DFT results

LaAg4Au (F-43m) by r²SCAN → electrons per atom (filled shells, Au 5d) 9.7, band centre from the Fermi level (filled shells, Au 5d) -4.05 eV
monoclinic K4NaPu3O12 (#12) by r2SCAN+U → electrons per atom (filled shells, K 3p) 6.0, band centre from the valence band top (filled shells, K 3p) -12.39 eV, electrons per atom (filled shells, Pu 6d) 1.6, band centre from the valence band top (filled shells, Pu 6d) -3.77 eV, electrons per atom (filled shells, Pu 5f) 4.7, band centre from the valence band top (filled shells, Pu 5f) -2.28 eV
V4GaAl (P4/mmm) by r²SCAN → electrons per atom (filled shells, Al 3p) 2.5, band centre from the Fermi level (filled shells, Al 3p) -2.73 eV
Y-Pd-Ag compound Y$_{2}$Pd$_{9}$Ag (P4/mmm, #123) by r²SCAN → electrons per atom (filled shells, Y 4d) 1.9, band centre from the Fermi level (filled shells, Y 4d) -2.86 eV, electrons per atom (filled shells, Pd 4d) 9.4, band centre from the Fermi level (filled shells, Pd 4d) -2.45 eV, electrons per atom (filled shells, Ag 4d) 9.8, band centre from the Fermi level (filled shells, Ag 4d) -4.28 eV
K$_{2}$V(CO$_{3}$)(PO$_{4}$) (P2$_{1}$/m, #11) by r2SCAN+U → electrons per atom (filled shells, P 3p) 1.1, band centre from the valence band top (filled shells, P 3p) -6.46 eV, electrons per atom (filled shells, O 2p) 4.9, band centre from the valence band top (filled shells, O 2p) -4.20 eV
lithium zinc hydride Li$_{4}$ZnH$_{6}$ (Cc, #9) by r²SCAN → electrons per atom (filled shells, Zn 3d) 10, band centre from the valence band top (filled shells, Zn 3d) -5.47 eV, electrons per atom (filled shells, H 1s) 1.6, band centre from the valence band top (filled shells, H 1s) -1.71 eV
Cs$_{2}$Ag$_{2}$Ni(SCN)$_{6}$·2H$_{2}$O (P2$_{1}$/c, #14) by r2SCAN+rVV10 → electrons per atom (filled shells, H 1s) 0.4, band centre from the valence band top (filled shells, H 1s) -8.24 eV, electrons per atom (filled shells, S 3p) 4.3, band centre from the valence band top (filled shells, S 3p) -2.88 eV
scandium niobium carbide Sc$_{3}$Nb$_{2}$C$_{4}$ (C2/m, #12) by r²SCAN → electrons per atom (filled shells, Sc 3d) 1.7, electrons per atom (filled shells, Nb 4d) 3.9, electrons per atom (filled shells, C 2p) 3.3, band centre from the Fermi level (filled shells, C 2p) -2.73 eV
TiW4B6 (Cmmm) by r²SCAN → electrons per atom (filled shells, Ti 3d) 2.9, band centre from the Fermi level (filled shells, Ti 3d) -3.49 eV, electrons per atom (filled shells, W 5d) 4.9, band centre from the Fermi level (filled shells, W 5d) -4.30 eV, electrons per atom (filled shells, B 2p) 2.6, band centre from the Fermi level (filled shells, B 2p) -5.99 eV
Ti-Nb-Sn compound Ti$_{2}$Nb$_{3}$Sn$_{2}$ (C2/m, #12) by r²SCAN → electrons per atom (filled shells, Sn 5p) 2.9, band centre from the Fermi level (filled shells, Sn 5p) -3.20 eV
C14H20O2S (P1) by r2SCAN+rVV10 → electrons per atom (filled shells, C 2p) 2.9, band centre from the valence band top (filled shells, C 2p) -4.44 eV, electrons per atom (filled shells, H 1s) 0.7, band centre from the valence band top (filled shells, H 1s) -5.02 eV, electrons per atom (filled shells, O 2p) 4.8, band centre from the valence band top (filled shells, O 2p) -3.07 eV
barium ruthenium iridium silicide Ba$_{2}$RuIrSi$_{2}$ (P$\bar{4}$m2, #115) by r2SCAN+rVV10 → electrons per atom (filled shells, Ba 5p) 6.0, band centre from the Fermi level (filled shells, Ba 5p) -13.91 eV, electrons per atom (filled shells, Ru 4d) 7.7, band centre from the Fermi level (filled shells, Ru 4d) -2.39 eV, electrons per atom (filled shells, Ir 5d) 8.2, band centre from the Fermi level (filled shells, Ir 5d) -3.24 eV
iron aluminum silicide Fe$_{2}$AlSi (Fm$\bar{3}$m, #225) by r²SCAN → electrons per atom (filled shells, Fe 3d) 7.2, band centre from the Fermi level (filled shells, Fe 3d) -1.55 eV, electrons per atom (filled shells, Al 3p) 2.2, band centre from the Fermi level (filled shells, Al 3p) -4.75 eV, electrons per atom (filled shells, Si 3p) 2.8, band centre from the Fermi level (filled shells, Si 3p) -4.84 eV
Rb$_{2}$K$_{2}$OCl$_{2}$ (I4/mmm, #139) by r2SCAN+rVV10 → electrons per atom (filled shells, Rb 4p) 6.0, band centre from the valence band top (filled shells, Rb 4p) -12.09 eV, electrons per atom (filled shells, K 3p) 6.0, band centre from the valence band top (filled shells, K 3p) -13.76 eV, electrons per atom (filled shells, O 2p) 5.4, band centre from the valence band top (filled shells, O 2p) -0.54 eV
Y-Pd-Zn compound Y$_{2}$Pd$_{4}$Zn$_{5}$ (Fmmm, #69) by r²SCAN → electrons per atom (filled shells, Y 4d) 2.1, band centre from the Fermi level (filled shells, Y 4d) -2.34 eV, electrons per atom (filled shells, Pd 4d) 9.5, band centre from the Fermi level (filled shells, Pd 4d) -3.25 eV, electrons per atom (filled shells, Zn 3d) 10, band centre from the Fermi level (filled shells, Zn 3d) -7.44 eV
rubidium lithium bismuth antimonide Rb$_{2}$Li$_{4}$BiSb (Pmm2, #25) by r2SCAN+rVV10 → electrons per atom (filled shells, Sb 5s) 1.7, band centre from the valence band top (filled shells, Sb 5s) -8.24 eV, electrons per atom (filled shells, Sb 5p) 4.9, band centre from the valence band top (filled shells, Sb 5p) -1.34 eV
Ag$_{2}$PdP$_{2}$O$_{7}$ (C2/c, #15) by r²SCAN → electrons per atom (filled shells, O 2p) 5.0, band centre from the valence band top (filled shells, O 2p) -4.58 eV
In$_{3}$SbTe$_{6}$ (P2$_{1}$/m, #11) by r2SCAN+rVV10 → electrons per atom (filled shells, In 5s) 1.2, band centre from the valence band top (filled shells, In 5s) -6.05 eV, electrons per atom (filled shells, In 5p) 1.7, electrons per atom (filled shells, Sb 5s) 1.9, band centre from the valence band top (filled shells, Sb 5s) -9.02 eV, electrons per atom (filled shells, Sb 5p) 2.8
C$_{17}$H$_{10}$FN$_{3}$O$_{2}$ (P$\bar{1}$, #2) by r2SCAN+rVV10 → electrons per atom (filled shells, C 2p) 2.7, band centre from the valence band top (filled shells, C 2p) -5.16 eV, electrons per atom (filled shells, H 1s) 0.7, band centre from the valence band top (filled shells, H 1s) -6.15 eV, electrons per atom (filled shells, O 2p) 4.4, band centre from the valence band top (filled shells, O 2p) -4.53 eV
scandium indium vanadium oxide ScIn$_{2}$VO$_{6}$ (R3, #146) by r2SCAN+U → electrons per atom (filled shells, Sc 3d) 1.2, band centre from the valence band top (filled shells, Sc 3d) -4.35 eV, electrons per atom (filled shells, In 5s) 0.5, band centre from the valence band top (filled shells, In 5s) -6.45 eV, electrons per atom (filled shells, In 5p) 0.7, band centre from the valence band top (filled shells, In 5p) -4.76 eV
bayerite Al(OH)$_{3}$ by r2SCAN+rVV10 → electrons per atom (filled shells, Al 3p) 0.7, band centre from the valence band top (filled shells, Al 3p) -3.71 eV, electrons per atom (filled shells, O 2p) 5.1, band centre from the valence band top (filled shells, O 2p) -2.52 eV, electrons per atom (filled shells, H 1s) 0.3, band centre from the valence band top (filled shells, H 1s) -5.43 eV
Tm2Zn17 (R-3m) by r²SCAN → electrons per atom (filled shells, Tm 5d) 3.1, band centre from the Fermi level (filled shells, Tm 5d) -2.25 eV, electrons per atom (filled shells, Zn 3d) 10, band centre from the Fermi level (filled shells, Zn 3d) -7.84 eV
C$_{9}$H$_{18}$F$_{3}$O$_{3}$STe$_{2}$ (P$\bar{1}$, #2) by r2SCAN+rVV10 → electrons per atom (filled shells, C 2p) 2.9, band centre from the valence band top (filled shells, C 2p) -4.78 eV, electrons per atom (filled shells, H 1s) 0.7, band centre from the valence band top (filled shells, H 1s) -4.82 eV, electrons per atom (filled shells, O 2p) 4.8, band centre from the valence band top (filled shells, O 2p) -3.78 eV
ordered spinel LiFe$_{5}$O$_{8}$ by r2SCAN+U → electrons per atom (filled shells, Fe 3d) 5.7, band centre from the valence band top (filled shells, Fe 3d) -5.62 eV, electrons per atom (filled shells, O 2p) 5.2, band centre from the valence band top (filled shells, O 2p) -3.06 eV
In-Bi compound In$_{13}$Bi$_{3}$ (Amm2, #38) by r²SCAN → electrons per atom (filled shells, In 5s) 1.4, band centre from the Fermi level (filled shells, In 5s) -4.48 eV, electrons per atom (filled shells, In 5p) 1.6, band centre from the Fermi level (filled shells, In 5p) -3.56 eV, electrons per atom (filled shells, Bi 6s) 1.8, band centre from the Fermi level (filled shells, Bi 6s) -10.65 eV
Ca$_{2}$Ge$_{2}$Bi (P4/mbm, #127) by r2SCAN+rVV10 → electrons per atom (filled shells, Bi 6p) 3.5, band centre from the Fermi level (filled shells, Bi 6p) -2.92 eV
bismuth nickel chromium oxide Bi$_{2}$NiCrO$_{6}$ (P2$_{1}$/c, #14) by r2SCAN+U → electrons per atom (filled shells, Cr 3d) 4.0, band centre from the Fermi level (filled shells, Cr 3d) -2.84 eV, electrons per atom (filled shells, O 2p) 5.0, band centre from the Fermi level (filled shells, O 2p) -3.49 eV
C$_{9}$H$_{3}$N$_{3}$ (C2/c, #15) by r2SCAN+rVV10 → electrons per atom (filled shells, C 2p) 2.7, band centre from the valence band top (filled shells, C 2p) -3.48 eV, electrons per atom (filled shells, H 1s) 0.7, band centre from the valence band top (filled shells, H 1s) -6.63 eV, electrons per atom (filled shells, N 2p) 3.6, band centre from the valence band top (filled shells, N 2p) -3.04 eV
rubidium lead molybdenum fluoride RbPbMoF$_{6}$ (Imma, #74) by r2SCAN+U → electrons per atom (filled shells, Rb 4p) 6.0, band centre from the valence band top (filled shells, Rb 4p) -9.48 eV, electrons per atom (filled shells, Pb 6s) 1.9, band centre from the valence band top (filled shells, Pb 6s) -5.85 eV, electrons per atom (filled shells, Pb 6p) 0.7, band centre from the valence band top (filled shells, Pb 6p) -4.59 eV
Zr3Rh2PdIn2Al (Amm2) by r²SCAN → electrons per atom (filled shells, Zr 4d) 2.9, band centre from the Fermi level (filled shells, Zr 4d) -2.26 eV, electrons per atom (filled shells, Rh 4d) 8.3, band centre from the Fermi level (filled shells, Rh 4d) -2.79 eV, electrons per atom (filled shells, Pd 4d) 9.3, band centre from the Fermi level (filled shells, Pd 4d) -3.79 eV
Ba2PbO3 (P-1) by r²SCAN → electrons per atom (filled shells, O 2p) 5.2, band centre from the valence band top (filled shells, O 2p) -1.35 eV
MgV$_{3}$O(PO$_{4}$)$_{3}$ (P2$_{1}$, #4) by r2SCAN+U → electrons per atom (filled shells, V 3d) 3.1, band centre from the valence band top (filled shells, V 3d) -2.51 eV, electrons per atom (filled shells, P 3p) 1.0, band centre from the valence band top (filled shells, P 3p) -7.29 eV, electrons per atom (filled shells, O 2p) 5.1, band centre from the valence band top (filled shells, O 2p) -5.00 eV